DFT results

Within transition-state theory on r2SCAN+rVV10, the reaction O-H* + Ru(tmm)(CO)3 → O-Ru(CO)3(tmm·H)* (Ru(tmm)(CO)3 = tricarbonyl(trimethylenemethane)ruthenium) at a full inhibitor layer of butyltrihydroxysilane (bound by Si(nBu)(OH)3 → SiC4H11O3* + H*; 2.8 per nm²), less one molecule per cell, on methylated a-SiO₂ representing SiOCH, with surface densities of 2.8 nm⁻² for Si-CH₃ and 1.4 nm⁻² for OH (lateral cell area 1.45 nm², under 10 Pa of gas) (remark: not checked against measurements; a higher saddle may lie on the way; a surface atom is drawn up, over an unknown barrier; an unconfirmed saddle; one patch of a glass that a learned potential made; the product can fall back, so it assumes a further step that takes 1 s; the slab may have a lower form; with estimated vibrations) is found to have a log10 of the net turnover frequency in s⁻¹ at 150 °C, neglecting competing reactions of -12.9, a log10 of the net turnover frequency in s⁻¹ at 250 °C, neglecting competing reactions of -12.3 and a log10 of the net turnover frequency in s⁻¹ at 350 °C, neglecting competing reactions of -12.5.

The reaction [CHO2]* + Ru(tmm)(CO)3 → [CHO2]Ru(tmm)(CO)2* + CO (Ru(tmm)(CO)3 = tricarbonyl(trimethylenemethane)ruthenium) at a full inhibitor layer of HCOOH (bound by HCOOH + NH2* → CHO2* + NH3; 4.3 per nm²) on a-Si₃N₄ with 4.3 NH₂/nm² and 4.3 NH/nm² (lateral cell area 1.16 nm², under 10 Pa of gas) was studied in transition-state theory on HSE06-D3(BJ)//r2SCAN+rVV10 (remark: not checked against measurements; an unconfirmed saddle; its edge-sharing tetrahedra may be unusually reactive; one patch of a glass that a learned potential made; the slab has a lower form; with estimated vibrations), where its log10 of the net turnover frequency in s⁻¹ at 150 °C, neglecting competing reactions equals -15.8, its log10 of the net turnover frequency in s⁻¹ at 250 °C, neglecting competing reactions equals -12.8 and its log10 of the net turnover frequency in s⁻¹ at 350 °C, neglecting competing reactions equals -10.8.